DFT-PBE gives NaLi₂Cu₃Cl₆ [P31m] a mass density of 2.827 g/cc, a mean NN distance of 2.375 Å, an a of 6.841 Å, a unit-cell edge length c of 6.381 Å, an average distance between Li and its 4 nearest neighbours of 2.350 Å and an average distance between Na and its 4 nearest neighbours of 2.668 Å. rVV10 predicts that Sn₂W₂S₄TeSe₃ [P3m1] has a mass density of 6.614 g/cc, a mean NN distance of 2.614 Å, an a of 3.535 Å, a unit-cell edge length c of 25.47 Å, an average distance between Se and its 3 nearest neighbours of 2.713 Å and an average distance between Te and its 3 nearest neighbours of 2.781 Å. DFT (LDA) predicts that Mg₂TiSn₃O₁₀ [Cm] has a mass density of 5.157 g/cc, a mean NN distance of 1.964 Å, an a of 10.12 Å, a lattice constant b of 3.863 Å, a unit-cell edge length c of 10.09 Å and a conventional-cell β of 90.45 degrees. DFT-PBEsol predicts that TaWO₃ [Cm] has a mass density of 12.39 g/cc, a mean NN distance of 2.062 Å, an a of 11.81 Å, a lattice constant b of 2.779 Å, a unit-cell edge length c of 7.433 Å and a conventional-cell β of 114.9 degrees. DFT-PBE predicts that WCrP₂ [P3m1] has a mass density of 9.139 g/cc, a mean NN distance of 2.377 Å, an a of 3.181 Å, a unit-cell edge length c of 12.35 Å and an average distance between P and its 6 nearest neighbours of 2.400 Å. DFT-PBE predicts that GaAl2B3As6 [Cm] has a mass density of 4.547 g/cc, a mean NN distance of 2.197 Å, an a of 14.11 Å, a lattice constant b of 3.679 Å, a unit-cell edge length c of 8.839 Å and a conventional-cell β of 105.4 degrees. DFT-r2SCAN predicts that ScAl₂InO₆ [Cm] has a mass density of 4.641 g/cc, a mean NN distance of 1.895 Å, an a of 11.80 Å, a lattice constant b of 3.061 Å, a unit-cell edge length c of 6.423 Å and a conventional-cell β of 107.2 degrees. DFT-PBEsol gives In₆P₄SbAs [Pm] a mass density of 5.123 g/cc, a mean NN distance of 2.573 Å, an a of 7.378 Å, a lattice constant b of 4.252 Å, a unit-cell edge length c of 10.43 Å and a conventional-cell β of 90.03 degrees. DFT-PBEsol gives HfZrSi2O8 [P2] a mass density of 5.652 g/cc, a mean NN distance of 1.819 Å, an a of 5.280 Å, a lattice constant b of 5.344 Å, a unit-cell edge length c of 5.328 Å and a conventional-cell β of 117.5 degrees. DFT-PBEsol gives Co5Os [R32] a mass density of 12.48 g/cc, a mean NN distance of 2.455 Å, an a of 4.316 Å, a unit-cell edge length c of 11.99 Å, an average distance between Os and its 12 nearest neighbours of 2.481 Å and an average distance between Co and its 12 nearest neighbours of 2.477 Å. DFT-PBE gives tetragonal scheelite BiVO₄ (remark: doubtful) a mass density of 6.838 g/cc. Experimentally, BiVO4 (pucherite, Pbcn) has a density of 6.57 g/cm³. DFT-PBEsol gives Pt₂Si [P-62m] a mass density of 16.12 g/cc, a mean NN distance of 2.422 Å, an a of 6.491 Å, a unit-cell edge length c of 3.543 Å and an average distance between Si and its 9 nearest neighbours of 2.558 Å. In the lab, Pt2Si (P-62m) shows a density of 16.271 g/cm³ (β, Fe2P type, X-ray density) and a = 6.44, c = 3.573 Å (Fe2P type). DFT-PBE predicts that In2Ga2AlSbAs4 [Cm] has a mass density of 5.002 g/cc, a mean NN distance of 2.543 Å, an a of 14.11 Å, a lattice constant b of 4.251 Å, a unit-cell edge length c of 10.38 Å and a conventional-cell β of 119.3 degrees. DFT-PBE predicts that BaCaF2Cl2 [Imma] has a mass density of 3.682 g/cc, a mean NN distance of 2.661 Å, an a of 5.906 Å, a lattice constant b of 6.026 Å, a unit-cell edge length c of 14.51 Å and an average distance between Ca and its 4 nearest neighbours of 2.329 Å. DFT-r2SCAN predicts that Hf₂ZrTiO₈ [C222] has a mass density of 6.460 g/cc, a mean NN distance of 2.005 Å, an a of 5.566 Å, a lattice constant b of 10.34 Å, a unit-cell edge length c of 5.575 Å and an average distance between Ti and its 6 nearest neighbours of 1.985 Å. DFT-PBEsol gives CaZnO₂ [Cmmm] a mass density of 3.804 g/cc, a mean NN distance of 2.039 Å, an a of 7.869 Å, a lattice constant b of 8.758 Å, a unit-cell edge length c of 3.483 Å and an average distance between Ca and its 4 nearest neighbours of 2.220 Å. DFT-PBE gives Sn₃Si [P3m1] a mass density of 4.959 g/cc, a mean NN distance of 2.699 Å, an a of 4.476 Å, a unit-cell edge length c of 7.414 Å, an average distance between Si and its 4 nearest neighbours of 2.691 Å and an average distance between Sn and its 4 nearest neighbours of 2.779 Å. DFT-PBE gives SnGeC2Si8 [Cm] a mass density of 3.419 g/cc, a mean NN distance of 2.137 Å, an a of 19.24 Å, a lattice constant b of 3.603 Å, a unit-cell edge length c of 6.166 Å and a conventional-cell β of 90.39 degrees. DFT-r2SCAN predicts that BaSr₂Sn₃O₉ [P-3m1] has a mass density of 6.574 g/cc, a mean NN distance of 2.204 Å, an a of 5.786 Å, a unit-cell edge length c of 7.080 Å, an average distance between Ba and its 12 nearest neighbours of 2.911 Å and an average distance between Sr and its 12 nearest neighbours of 2.883 Å. DFT-PBE gives ZnCdAl₄O₈ [F-43m] a mass density of 4.742 g/cc, a mean NN distance of 1.958 Å, an a of 8.337 Å, an average distance between Zn and its 4 nearest neighbours of 2.021 Å and an average distance between Cd and its 4 nearest neighbours of 2.097 Å. DFT-PBEsol gives In₃P₂Sb [Pm] a mass density of 5.181 g/cc, a mean NN distance of 2.585 Å, an a of 7.470 Å, a lattice constant b of 4.301 Å, a unit-cell edge length c of 10.54 Å and a conventional-cell β of 90.10 degrees. DFT-PBE predicts that CdPbSnS₃ [Pm] has a mass density of 5.835 g/cc, a mean NN distance of 2.697 Å, an a of 7.147 Å, a lattice constant b of 4.089 Å, a unit-cell edge length c of 10.41 Å and a conventional-cell β of 91.55 degrees. DFT-PBEsol predicts that InGa₂Al₉N₁₂ [P31m] has a mass density of 4.186 g/cc, a mean NN distance of 1.908 Å, an a of 5.471 Å, a unit-cell edge length c of 10.18 Å, an average distance between Ga and its 4 nearest neighbours of 1.924 Å and an average distance between In and its 4 nearest neighbours of 2.103 Å. DFT-PBE gives SiGeCOS [Cc] a mass density of 3.079 g/cc, a mean NN distance of 1.828 Å, an a of 9.611 Å, a lattice constant b of 6.376 Å, a unit-cell edge length c of 5.666 Å and a conventional-cell β of 92.45 degrees. DFT-PBEsol predicts that Ta₃Cr₂NbC₆ [Pmm2] has a mass density of 10.88 g/cc, a mean NN distance of 2.145 Å, an a of 3.099 Å, a lattice constant b of 4.365 Å, a unit-cell edge length c of 9.161 Å and an average distance between Ta and its 6 nearest neighbours of 2.190 Å. DFT-PBEsol predicts that Be₂Zn [C2/c] has a mass density of 4.645 g/cc, a mean NN distance of 2.358 Å, an a of 7.315 Å, a lattice constant b of 4.247 Å, a unit-cell edge length c of 4.572 Å and a conventional-cell β of 122.9 degrees. DFT-PBE predicts that In₂Ga₂PSb₂As [P1] has a mass density of 5.189 g/cc, a mean NN distance of 2.543 Å, an a of 6.153 Å, a lattice constant b of 6.155 Å, a unit-cell edge length c of 7.433 Å and an average distance between As and its 4 nearest neighbours of 2.597 Å. DFT-PBEsol predicts that Ni₂CuTe₄ [Fd-3m] has a mass density of 7.429 g/cc, a mean NN distance of 2.541 Å, an a of 10.73 Å and an average distance between Cu and its 4 nearest neighbours of 2.529 Å. DFT (LDA) gives WSn₂ [P6₂22] a mass density of 12.44 g/cc, a mean NN distance of 2.867 Å, an a of 5.139 Å, a unit-cell edge length c of 7.379 Å and an average distance between W and its 10 nearest neighbours of 2.927 Å. DFT-PBE gives KSi₃P₃ [Pnma] a mass density of 2.139 g/cc, a mean NN distance of 2.417 Å, an a of 9.778 Å, a lattice constant b of 3.578 Å, a unit-cell edge length c of 19.20 Å and an average distance between Si and its 3 nearest neighbours of 2.313 Å. DFT-PBEsol predicts that wolframite-type ScTaO₄ has a mass density of 6.917 g/cc, a mean NN distance of 1.955 Å, an a of 4.804 Å, a lattice constant b of 5.679 Å, a unit-cell edge length c of 5.104 Å and a conventional-cell β of 91.44 degrees. DFT-PBE gives YAlO₃ [R-3c] a mass density of 5.254 g/cc, a mean NN distance of 1.975 Å, an a of 5.305 Å, a unit-cell edge length c of 12.75 Å and an average distance between Y and its 12 nearest neighbours of 2.652 Å. Experiment gives YAlO3 (orthorhombic perovskite, Pnma) a density of 5.35 g/cm³.